DFT results

At the r2SCAN level, ordered Hf0.75Zr0.25Se1.75Te0.25 (space group P3m1, no. 156) (remark: doubtful: it includes the strain energy of another functional's geometry) shows an energy of formation of -1.50 eV per atom.
According to MACE-MPA-0 (machine-learned potential), Li3Pt12Co (space group P4/mmm, no. 123) has an energy of formation of -0.33 eV per atom.
At the r2SCAN+rVV10 level, FeRuTiGe (space group F-43m, no. 216) shows an energy of formation of -0.53 eV per atom.
At the PET-OMat-S (machine-learned potential) level, InCu3PbS4 (space group Ama2, no. 40) shows an energy of formation of -0.34 eV per atom.